Calculated properties

TiAuAl (P-6m2) by hybrid DFT (HSE06) => calculated E<sub>gap</sub> 0.0 eV
Fe<sub>3</sub>Co<sub>2</sub>Ni<sub>3</sub> (P4mm), (110) facet, 5.2 Å film by DFT (r2SCAN) => near-Fermi-level density of states (DOS, window half-width ≈ 0.2 eV) 0.839 states/eV per atom, spin polarisation near the Fermi level -62.65 %, largest local magnetic moment (spin contribution) 3.285 μB
Cd<sub>2</sub>SnGeAs<sub>4</sub> (I-42m) by SCAN+rVV10 => near-Fermi-level density of states (DOS, window half-width ≈ 0.4 eV) 0.136 states/eV per atom
BaCa<sub>2</sub>Au<sub>2</sub> (Cmc2<sub>1</sub>), (110) facet, 8.3 Å film by HSE03+SOC (remark: doubtful: it includes the strain energy of another functional's geometry) => γ<sub>surf</sub> 0.6 J m⁻²
Ba<sub>8</sub>Pd<sub>3</sub>P (R-3m), selenium-for-phosphorus substitution (Se<sub>P</sub>), 1 in 4 by BEEF-vdW (remark: doubtful: it includes the strain energy of another functional's geometry) => ΔE<sub>sub</sub> -1.4 eV
Ti10Ga3As3 (P-62m) by HSE12 => near-Fermi-level density of states (DOS, window half-width ≈ 0.4 eV) 0.376 states/eV per atom
Ti3GaC (P4/mbm), (100) surface, 5.8 Å film by HISS => near-Fermi-level density of states (DOS, window half-width ≈ 0.2 eV) 0.305 states/eV per atom
Co4NiAl5 (P4/mmm), (110) surface, 6.0 Å film by HSEsol => calculated E<sub>gap</sub> 0.0 eV